{"compound": "amorphous indium-zinc oxide (1:1 In:Zn)", "system": "O atom (bonded to 2 In and 2 Zn at 1.92 to 2.13 Å), quenched sample no. 2, free of defects", "method": "HSE06 on r2SCAN geometries", "remark": "such values missed their lab check; a learned potential made the glass", "quadrupole coupling C_Q of ¹⁷O [MHz]": 1.60}
{"compound": "amorphous indium-zinc oxide (1:3 In:Zn)", "system": "O atom (bonded to 3 In and 1 Zn at 1.93 to 2.33 Å), quenched sample no. 3, free of defects", "method": "DFT (r2SCAN)", "remark": "such values missed their lab check; a learned potential made the glass; the sign means little, as η is near 1", "quadrupole coupling C_Q of ¹⁷O [MHz]": 3.42, "field-gradient asymmetry η": 0.90}